Simulation summary

HSE06@PBE predicts that CSi2O6 in No. 5 has a calculated band gap of 7.94 eV.

rev-vdW-DF2 predicts that TiZrBa2O6 in No. 225 (-1.5% axial strain along [110] at fixed cross-section) (remark: doubtful) has a hole mass (harmonic mean over directions) of 1.140 m_e.

PBE0@PBE gives Cd6Se5Te in R3 a calculated band gap of 2.12 eV.

DFT (PBEsol) gives Ga2InAs3 in No. 186 a volume of 24.7 Å³ per atom.